DFT results

Crystal	Symmetry	Case	Functional	Remark	Result
bare TiN(100)	-	surface N atom (bonded to 5 Ti, and to Si of the adsorbate; level with the adsorbate-free surface's top heavy atom) beside intact adsorbed SiH3(NiPr2), coverage 0.86 per nm²	r2SCAN on r2SCAN+rVV10 geometries	-	Bader charge of N (ground state) -2.03 e; Bader charge of N (with the core hole, counting its charge) -1.64 e
clean W(110)	-	N atom (in C4H12N2Sn; bonded to 2 C and Sn) of reacted Sn(NMe2)4 (split into C4H12N2Sn (on W) and 2 × C2H6N (on W)), adsorbed at a surface density of 0.88 × 10¹⁴ per cm²	r2SCAN on r2SCAN+rVV10 geometries	other products may be lower; the hole is probably overscreened in this small cell; a charge-transfer final state, so the main line may lie higher	Bader charge of N (with the core hole, counting its charge) -1.17 e; adsorbate's gain of Bader electrons with the core hole (which overstates the charge transfer) 0.79
wurtzite GaN	-	defect pair of an interstitial F atom and a Ge substitutional on Ga, charge 0, atom: N with 1 Ge at 1.92 Å and 3 Ga at 1.98 Å, 1.9 Å from the defect	DFT-r2SCAN	-	Bader charge of N (ground state) -1.60 e; change in the Bader charge of N (from the perfect crystal) 0.01 e
Si(100)-(2×1), with one OH and one H on each dimer, and every OH on the same side of the row	-	N atom (bonded to 2 C and Zr; accepting an H bond from O; one of 4 alike) of intact adsorbed Zr(NMe2)4, coverage 0.85 per nm²	r2SCAN on r2SCAN+rVV10 geometries	at best metastable, as a reacted form is lower	Bader charge of N (ground state) -1.29 e; Bader charge of N (with the core hole, counting its charge) -1.22 e; adsorbate's gain of Bader electrons with the core hole (which overstates the charge transfer) 0.13; range of the initial-state N 1s shifts over the like atoms (highest less lowest) 0.44 eV
β-Si3N4	P63/m	As on N's site, charge 0, on the N site with 3 Si at 1.73 to 1.74 Å, atom: N with 3 Si at 1.75 to 1.76 Å, 4.8 Å from the defect	DFT-r2SCAN	-	Bader charge of N (ground state) -2.31 e; change in the Bader charge of N (from the perfect crystal) 0.00 e
clean monoclinic HfO₂(1̄11) surface	-	N atom (bonded to N) of intact adsorbed N2O, adsorbed at a surface density of 0.76 × 10¹⁴ per cm²	r2SCAN on r2SCAN+rVV10 geometries	less sure, as electrons probably drifted into a level that the hole pulls down	Bader charge of N (with the core hole, counting its charge) -0.22 e; adsorbate's gain of Bader electrons with the core hole (which overstates the charge transfer) 0.36
clean Ru(0001)	-	N atom (in C2H6N; bonded to 2 C, and to 2 Ru of the surface) of the adsorbed product of the step Ti(NMe2)4 → Ti(NMe2)3* + NMe2*, adsorbed at a surface density of 0.99 × 10¹⁴ per cm²	r2SCAN on r2SCAN+rVV10 geometries	the product may have lower forms	Bader charge of N (ground state) -1.08 e; Bader charge of N (with the core hole, counting its charge) -1.13 e; adsorbate's gain of Bader electrons with the core hole (which overstates the charge transfer) 0.72
gaseous 4-methylamino-3-penten-2-one (Hacnac)	-	N atom (bonded to H and 2 C; donating an H bond to O), isolated-molecule calculation	r2SCAN on r2SCAN+rVV10 geometries	-	Bader charge of N (ground state) -1.35 e; Bader charge of N (with the core hole, counting its charge) -1.32 e
bare Rh(111)	-	N atom (bonded to O, and to 3 Rh of the surface) of intact adsorbed NO, coverage 1.01 per nm²	r2SCAN on r2SCAN+rVV10 geometries	-	Bader charge of N (ground state) -0.04 e; Bader charge of N (with the core hole, counting its charge) -0.41 e; adsorbate's gain of Bader electrons with the core hole (which overstates the charge transfer) 1.09
Si₂N₂O	Cmc2₁, no. 36	defect pair of an interstitial H atom and a B substitutional on Si, charge 0, atom: N with 1 B at 1.49 Å and 2 Si at 1.74 to 1.75 Å, 1.5 Å from the defect	DFT-r2SCAN	-	Bader charge of N (ground state) -2.27 e; change in the Bader charge of N (from the perfect crystal) 0.04 e
4H-SiC(0001), with one H on each top Si atom	-	N atom (in C6H18HfN3; bonded to 2 C and Hf; one of 3 alike) of the adsorbed product of the step Si-H* + Hf(NMe2)4 → Si-Hf(NMe2)3* + HNMe2, coverage 1.02 per nm²	r2SCAN on r2SCAN+rVV10 geometries	the product may have lower forms	Bader charge of N (ground state) -1.28 e; Bader charge of N (with the core hole, counting its charge) -1.19 e; adsorbate's gain of Bader electrons with the core hole (which overstates the charge transfer) 0.20
AlN(10-10), with one OH on each top Al and one H on each top N	-	surface N atom (bonded to 4 Al; 2.6 Å below the surface's top heavy atom; one of 6 alike)	r2SCAN on r2SCAN+rVV10 geometries	the surface is metastable, as it has a lower form	Bader charge of N (ground state) -2.40 e; Bader charge of N (with the core hole, counting its charge) -1.76 e
gaseous tris(dimethylamino)phosphine (P(NMe2)3)	-	N atom (bonded to 2 C and P; one of 3 alike), isolated molecule	r2SCAN on r2SCAN+rVV10 geometries	-	Bader charge of N (ground state) -1.52 e; Bader charge of N (with the core hole, counting its charge) -1.32 e
hydroxylated (0001) surface of α-Al₂O₃ with a bridging OH density of 15.3 nm⁻²	-	N atom (bonded to H, and to O of the surface; accepting 2 H bonds from O) of intact adsorbed NH, adsorbed at a surface density of 0.73 × 10¹⁴ per cm²	r2SCAN on r2SCAN+rVV10 geometries	at best metastable, as a reacted form is lower; less sure, as electrons probably drifted into a level that the hole pulls down	Bader charge of N (with the core hole, counting its charge) -0.64 e; adsorbate's gain of Bader electrons with the core hole (which overstates the charge transfer) 0.59
bare NiSi(010), in the setting Pnma, whose b is the shortest axis	-	N atom (bonded to 3 C and Al) of intact adsorbed AlH3(NMe3), coverage 0.89 per nm²	r2SCAN on r2SCAN+rVV10 geometries	the thin slab distorts; the surface is metastable, as it has a lower form; at best metastable, as a reacted form is lower; the hole is probably overscreened in this small cell	Bader charge of N (with the core hole, counting its charge) -1.21 e; adsorbate's gain of Bader electrons with the core hole (which overstates the charge transfer) 0.60
hydroxylated bixbyite In₂O₃(111) surface with 3.4 bridging OH groups per nm²	-	N atom (in C6H6N; bonded to H and C, and to In of the surface) of the adsorbed product of the step OH* + aniline → NHPh* + H2O, adsorbed at a surface density of 0.56 × 10¹⁴ per cm²	r2SCAN on r2SCAN+rVV10 geometries	the product may have lower forms	Bader charge of N (ground state) -1.33 e; Bader charge of N (with the core hole, counting its charge) -1.24 e; adsorbate's gain of Bader electrons with the core hole (which overstates the charge transfer) 0.28
hydroxylated monoclinic ZrO2(-111), with 4.5 bridging OH per nm²	-	N atom (in C6H4N3; bonded to N and C, and to Zr of the surface) of reacted benzotriazole (split into C6H4N3 (on Zr) and H (on O)), coverage 0.75 per nm²	r2SCAN on r2SCAN+rVV10 geometries	other products may be lower	Bader charge of N (ground state) -0.80 e; Bader charge of N (with the core hole, counting its charge) -0.84 e; adsorbate's gain of Bader electrons with the core hole (which overstates the charge transfer) 0.19
amorphous InGaZnO4 with 6.9 OH per nm²	-	N atom (bonded to 3 H, and to Ga of the surface; donating an H bond to O) of intact adsorbed NH3, coverage 0.86 per nm²	r2SCAN on r2SCAN+rVV10 geometries	one small patch, and a learned potential made the glass; the surface is metastable, as it has a lower form	Bader charge of N (ground state) -1.27 e; Bader charge of N (with the core hole, counting its charge) -1.28 e; adsorbate's gain of Bader electrons with the core hole (which overstates the charge transfer) 0.22
bare, distorted (100) surface of cubic TaN	-	surface N atom (bonded to 4 Ta, and to C of the adsorbate; 0.5 Å above the adsorbate-free surface's top heavy atom) beside reacted hexafluorobutadiene (split into C4F2 (on N and Ta) and 4 × F (on Ta)), adsorbed at a surface density of 0.65 × 10¹⁴ per cm²	r2SCAN on r2SCAN+rVV10 geometries	the thin slab distorts; the surface is metastable, as it has a lower form; other products may be lower	Bader charge of N (ground state) -1.45 e; Bader charge of N (with the core hole, counting its charge) -1.30 e
ZrHfO₄	Pc, no. 7	defect pair of a N substitutional on O and a F substitutional on O, polar orthorhombic phase, Hf and Zr in alternate (001) planes, charge -2, on the O site with 2 Zr at 2.04 to 2.16 Å and 1 Hf at 2.13 Å and the O site with 2 Hf at 2.12 to 2.24 Å and 2 Zr at 2.15 to 2.26 Å, atom: N with 2 Zr at 2.12 to 2.13 Å, 2 Hf at 2.12 to 2.16 Å and 3 O at 2.59 to 2.69 Å, part of the defect	DFT-r2SCAN	-	Bader charge of N (ground state) -1.70 e
zinc-blende BN	-	C substitutional on B, charge +1, atom: N with 1 C at 1.51 Å and 3 B at 1.60 Å, 1.5 Å from the defect	DFT-r2SCAN	-	Bader charge of N (ground state) -1.76 e; change in the Bader charge of N (from the perfect crystal) 0.43 e
amorphous SiO₂ surface at a coverage of 4.1 OH per nm²	-	N atom (in C4H12N, which has no bond to the surface; bonded to 3 H and C; donating 2 H bonds to O) of reacted tBuNH2 (turned into C4H12N (with H from the slab, with no bond to the surface)), adsorbed at a surface density of 0.69 × 10¹⁴ per cm²	r2SCAN on r2SCAN+rVV10 geometries	one small patch, and a learned potential made the glass; the surface is metastable, as it has a lower form; other products may be lower	Bader charge of N (ground state) -1.22 e; Bader charge of N (with the core hole, counting its charge) -1.30 e; adsorbate's gain of Bader electrons with the core hole (which overstates the charge transfer) 0.14
metal-insulator-metal stack (amorphous Al₂O₃, TaN(001) electrodes)	-	N atom (bonded to 5 Ta at 2.07 to 2.26 Å; in the electrode's outer plane) in a stack	DFT-r2SCAN	one small model of the interface; the stack has a lower, rebuilt form	Bader charge of N (ground state) -1.72 e
clean NiAl(110)	-	N atom (bonded to 2 C and Si, and to Al of the surface) of intact adsorbed SiH3(NEt2), adsorbed at a surface density of 1.08 × 10¹⁴ per cm²	r2SCAN on r2SCAN+rVV10 geometries	-	Bader charge of N (ground state) -1.59 e; Bader charge of N (with the core hole, counting its charge) -1.37 e; adsorbate's gain of Bader electrons with the core hole (which overstates the charge transfer) 0.60